Computed values

At the r²SCAN+rVV10 level, ZnTe(110) (F-43m) on a MgTe2O5(110) (Pbcn) substrate, coincidence cell 2 shows a separation work of 0.468 J m⁻², a closest atomic contact across the interface of 2.09 Å and an interface dipole of 0.497 eV.
At the r²SCAN+rVV10 level, R-3c LaAlO3(10-14) on P21/m PbTi3O7(100) shows a separation work of 1.35 J m⁻², a closest atomic contact across the interface of 1.87 Å and an interface dipole of 0.959 eV.
At the r²SCAN+rVV10 level, LiBr(100) (Fm-3m) on a CuCl(100) (F-43m) substrate shows a separation work of 0.408 J m⁻², a closest atomic contact across the interface of 2.61 Å and an interface dipole of -0.157 eV.
According to r²SCAN+rVV10, HfSe2(0001) (P-3m1) on a Sr2SnS4(010) (Ama2) substrate has a separation work of 0.264 J m⁻², a closest atomic contact across the interface of 3.21 Å and an interface dipole of 0.289 eV.
According to r²SCAN+rVV10, TlSe(100) (I4/mcm) on a TlInSe2(100) (I4/mcm) substrate, coincidence cell 2 has a separation work of 0.679 J m⁻², a closest atomic contact across the interface of 3.42 Å and an interface dipole of -0.0148 eV.
At the r²SCAN+rVV10 level, MgSb2O6(101) (P42/mnm) on an Al2O3(01-12) (R-3c) substrate shows a separation work of 1.53 J m⁻², a closest atomic contact across the interface of 1.81 Å and an interface dipole of 0.713 eV.
According to r²SCAN+rVV10, YZn(100) (Pm-3m) on a SrTiO3(100) (Pm-3m) substrate (remark: this method failed a lab check: work of separation) has a separation work of 2.98 J m⁻².
According to r²SCAN+rVV10, the LiF(001)–Pd(001) interface (remark: this method failed a lab check: a work of adhesion's change between two substrates) has an ideal work of separation (W_sep) of 0.490 J m⁻², a work of adhesion (capped at twice the metal surface energy) of 0.494 J m⁻² and a contact angle (CA) of 140 deg.
At the r²SCAN+rVV10 level, Pt(100) (Fm-3m) on a LiOH(001) (P4/nmm) substrate (remark: this method failed a lab check: work of separation) shows a separation work of 0.533 J m⁻².
At the r²SCAN+rVV10 level, La2Zr2O7(110) (Fd-3m) on a LaTaO4(001) (P21/c) substrate shows a separation work of 1.25 J m⁻², a closest atomic contact across the interface of 1.95 Å and an interface dipole of -0.563 eV.
According to r²SCAN+rVV10, P63/mmc Ru(10-11) on P213 PtAl(110) has a separation work of 4.01 J m⁻², a closest atomic contact across the interface of 2.39 Å and a contact potential across the interface of 0.270 eV.
According to r²SCAN+rVV10, Fm-3m Al(100) on P6/mmm YbSi2(11-21), fit 2 has a separation work of 1.58 J m⁻² and a closest atomic contact across the interface of 2.48 Å.
At the r²SCAN+rVV10 level, Fm-3m LiF(100) on Pbam PbZrO3(011) shows a separation work of 0.419 J m⁻², a closest atomic contact across the interface of 1.99 Å and an interface dipole of -1.48 eV.
According to r²SCAN+rVV10, La4Ti3O12(10-14) (R-3) on a BaSrTi2O6(110) (I4mm) [perovskite (100)] substrate has a separation work of 1.69 J m⁻², a closest atomic contact across the interface of 1.84 Å and an interface dipole of -1.32 eV.
At the r²SCAN+rVV10 level, VFeSb(110) (F-43m) on an InN(11-20) (P63mc) substrate shows a separation work of 2.36 J m⁻², a closest atomic contact across the interface of 1.78 Å and an interface dipole of -0.331 eV.
At the r²SCAN+rVV10 level, Fm-3m MgO(100) on I-43m Ca4Al6O13(100) shows a separation work of 0.746 J m⁻², a closest atomic contact across the interface of 1.84 Å and an interface dipole of 0.676 eV.
According to r²SCAN+rVV10, NaF(100) (Fm-3m) on a La2O2Te(101) (I4/mmm) substrate has a separation work of 0.491 J m⁻², a closest atomic contact across the interface of 2.41 Å and an interface dipole of 0.0645 eV.
At the r²SCAN+rVV10 level, AlF3(01-12) (R-3c) on a RbI(110) (Fm-3m) substrate shows a separation work of 0.446 J m⁻², a closest atomic contact across the interface of 2.80 Å and an interface dipole of 2.09 eV.
According to r²SCAN+rVV10, Xe(100) (Fm-3m) on a CdTe(100) (F-43m) substrate has a separation work of 0.131 J m⁻², a closest atomic contact across the interface of 4.18 Å and an interface dipole of -0.141 eV.
At the r²SCAN+rVV10 level, YGe3(021) (Cmcm) on a BeS(110) (F-43m) substrate (remark: this method failed a lab check: work of separation) shows a separation work of 0.346 J m⁻².
According to r²SCAN+rVV10, CdSe(110) (F-43m) on a LuPO4(100) (I41/amd) substrate has a separation work of 0.719 J m⁻², a closest atomic contact across the interface of 2.34 Å and an interface dipole of 0.0196 eV.
According to r²SCAN+rVV10, Fm-3m LaS(100) on I4/mmm NbPd3(001) has a separation work of 2.03 J m⁻², a closest atomic contact across the interface of 2.60 Å and a contact potential across the interface of -2.38 eV.
According to r²SCAN+rVV10, I-4 Zr3Te(110) on F-43m BP(110) (remark: this method failed a lab check: work of separation) has a separation work of 3.62 J m⁻².
According to r²SCAN+rVV10, Sb2Te(0001) (P-3m1) on a CuMnAs(100) (P4/nmm) substrate has a separation work of 0.884 J m⁻², a closest atomic contact across the interface of 2.58 Å and a contact potential across the interface of -0.0236 eV.
At the r²SCAN+rVV10 level, La(0001) (P63/mmc) on a LaRh(001) (Cmcm) substrate shows a separation work of 2.17 J m⁻², a closest atomic contact across the interface of 2.46 Å and a contact potential across the interface of 0.188 eV.
At the r²SCAN+rVV10 level, CdS(11-20) (P63mc) on a Ba2HfS4(001) (I4/mmm) substrate shows a separation work of 0.868 J m⁻², a closest atomic contact across the interface of 2.64 Å and an interface dipole of 2.11 eV.
According to r²SCAN+rVV10, HfSiS(001) (P4/nmm) on a HfO2(10-1) (P21/c) substrate (remark: this method failed a lab check: work of separation) has a separation work of 0.884 J m⁻².
According to r²SCAN+rVV10, P42/mnm TiO2(100) on P42/mnm MgTa2O6(100) has a separation work of 2.66 J m⁻², a closest atomic contact across the interface of 1.90 Å and an interface dipole of -0.416 eV.
According to r²SCAN+rVV10, I4/mmm Ba4Sb2O(001) on Pnma GeSe(001) has a separation work of 0.604 J m⁻², a closest atomic contact across the interface of 2.68 Å and an interface dipole of -0.889 eV.
According to r²SCAN+rVV10, BeO(11-20) (P63mc) on a CuI(10-10) (P63mc) substrate has a separation work of 0.140 J m⁻², a closest atomic contact across the interface of 2.14 Å and an interface dipole of -0.289 eV.
According to r²SCAN+rVV10, RbDyO2(0001) (R-3m) on a BN(0001) (P63/mmc) substrate has a separation work of 0.181 J m⁻², a closest atomic contact across the interface of 3.69 Å and an interface dipole of -0.0631 eV.
At the r²SCAN+rVV10 level, BeO(0001)A (P63mc) on a Mg2PN3(100) (Cmc21) substrate shows a separation work of 1.66 J m⁻², a closest atomic contact across the interface of 1.65 Å and an interface dipole of -0.255 eV.